At the r²SCAN level, CoGe4Ir3La2 (space group P-4m2) shows a per-atom electron population of the occupied La(5d) states of 2.1, a band center ε_5d − EF of occupied La states of -2.87 eV, a per-atom electron population of the occupied La(4f) states of 0.2, a band center ε_4f − EF of occupied La states of -1.87 eV, a per-atom electron population of the occupied Co(3d) states of 7.9 and a band center ε_3d − EF of occupied Co states of -1.76 eV.
According to r²SCAN, CuLi3S6Zr2 (space group C2/m) has a per-atom electron population of the occupied Cu(3d) states of 9.8, an occupied Cu 3d band center relative to the valence band maximum of -1.27 eV, a per-atom electron population of the occupied Zr(4d) states of 2.6, a per-atom electron population of the occupied S(3p) states of 4.9 and an occupied S 3p band center relative to the valence band maximum of -3.41 eV.
According to r²SCAN, LaGaIrO6 (space group P-31c) has a per-atom electron population of the occupied Ga(4p) states of 0.7, an occupied Ga 4p band center relative to the valence band maximum of -4.23 eV, a per-atom electron population of the occupied Ir(5d) states of 6.0, an occupied Ir 5d band center relative to the valence band maximum of -4.86 eV, a per-atom electron population of the occupied O(2p) states of 4.8 and an occupied O 2p band center relative to the valence band maximum of -2.93 eV.
According to r²SCAN, Ga5Pd4Y2 (space group Fmmm) has a per-atom electron population of the occupied Ga(4p) states of 2.3 and a band center ε_4p − EF of occupied Ga states of -3.46 eV.
At the r²SCAN level, GeMg4Pd2Si (space group P-6m2) shows a per-atom electron population of the occupied Si(3p) states of 3.7 and a band center ε_3p − EF of occupied Si states of -3.55 eV.
At the r²SCAN level, MgMnRh2 (space group P4/mmm) shows a per-atom electron population of the occupied Mn(3d) states of 5.5, a band center ε_3d − EF of occupied Mn states of -2.70 eV, a per-atom electron population of the occupied Rh(4d) states of 8.6 and a band center ε_4d − EF of occupied Rh states of -2.28 eV.
According to r2SCAN+U, Cs2O12PdPu3 (space group R-3) has a per-atom electron population of the occupied Cs(5p) states of 5.9, an occupied Cs 5p band center relative to the valence band maximum of -7.18 eV, a per-atom electron population of the occupied Pd(4d) states of 7.8, an occupied Pd 4d band center relative to the valence band maximum of -3.71 eV, a per-atom electron population of the occupied Pu(6d) states of 1.6 and an occupied Pu 6d band center relative to the valence band maximum of -3.74 eV.
According to r²SCAN, CaPdIn4 (space group Pmma) has a per-atom electron population of the occupied Pd(4d) states of 9.3, a band center ε_4d − EF of occupied Pd states of -3.77 eV, a per-atom electron population of the occupied In(5s) states of 1.2, a band center ε_5s − EF of occupied In states of -5.76 eV, a per-atom electron population of the occupied In(5p) states of 2.2 and a band center ε_5p − EF of occupied In states of -3.32 eV.
At the r²SCAN level, Cu2PdSiS4 (space group I-42m) shows a per-atom electron population of the occupied Cu(3d) states of 9.7, a band center ε_3d − EF of occupied Cu states of -2.27 eV, a per-atom electron population of the occupied Pd(4d) states of 9.1, a band center ε_4d − EF of occupied Pd states of -2.45 eV, a per-atom electron population of the occupied Si(3p) states of 2.2 and a per-atom electron population of the occupied S(3p) states of 4.7.
According to r2SCAN+U, CoLi2O4Rb2 (space group P-1) has a per-atom electron population of the occupied Rb(4p) states of 5.9, an occupied Rb 4p band center relative to the valence band maximum of -9.93 eV, a per-atom electron population of the occupied Co(3d) states of 6.7, an occupied Co 3d band center relative to the valence band maximum of -4.89 eV, a per-atom electron population of the occupied O(2p) states of 5.2 and an occupied O 2p band center relative to the valence band maximum of -1.78 eV.
According to r²SCAN, LaO6Sr2Ta (space group C2/m) has a per-atom electron population of the occupied O(2p) states of 5.0 and an occupied O 2p band center relative to the valence band maximum of -1.60 eV.
At the r²SCAN level, NaNiPS4 (space group I4/mcm) shows a per-atom electron population of the occupied Ni(3d) states of 8.8, an occupied Ni 3d band center relative to the valence band maximum of -1.21 eV, a per-atom electron population of the occupied P(3p) states of 2.8, a per-atom electron population of the occupied S(3p) states of 4.6 and an occupied S 3p band center relative to the valence band maximum of -3.53 eV.
At the r²SCAN level, Ca2Pt3Al (space group R-3m) shows a per-atom electron population of the occupied Pt(5d) states of 9.2, a band center ε_5d − EF of occupied Pt states of -3.48 eV, a per-atom electron population of the occupied Al(3p) states of 2.4 and a band center ε_3p − EF of occupied Al states of -3.62 eV.
At the r²SCAN level, RaCa2Y6O12 (space group P-6) shows a per-atom electron population of the occupied Y(4d) states of 1.2, an occupied Y 4d band center relative to the valence band maximum of -1.87 eV, a per-atom electron population of the occupied O(2p) states of 5.1 and an occupied O 2p band center relative to the valence band maximum of -1.28 eV.
According to r2SCAN+rVV10, CsRb2InSb2 (space group Ibam) has a per-atom electron population of the occupied In(5p) states of 1.9, a per-atom electron population of the occupied Sb(5s) states of 1.7, an occupied Sb 5s band center relative to the valence band maximum of -8.05 eV, a per-atom electron population of the occupied Sb(5p) states of 4.2 and an occupied Sb 5p band center relative to the valence band maximum of -1.03 eV.
According to r²SCAN, As2BaIn2O7 (space group R32) has a per-atom electron population of the occupied As(4s) states of 1.3, an occupied As 4s band center relative to the valence band maximum of -6.60 eV, a per-atom electron population of the occupied As(4p) states of 1.7, an occupied As 4p band center relative to the valence band maximum of -3.48 eV, a per-atom electron population of the occupied O(2p) states of 5.0 and an occupied O 2p band center relative to the valence band maximum of -2.55 eV.